Calculated properties

Within vdW-DF3-opt2, the (010) surface of ZrTiTe3 (space group P21/m) (3.8 Å film) is found to have a density of electronic states g(E) within roughly 0.2 eV on either side of the Fermi level of 1.012 states/eV per atom.
a (111)-oriented cubic CrV surface (space group Fd$\bar{3}$m) (thickness t = 6.6 Å) was studied in MS-B86bl, where its density of electronic states g(E) within roughly 0.2 eV on either side of the Fermi level equals 0.986 states/eV per atom.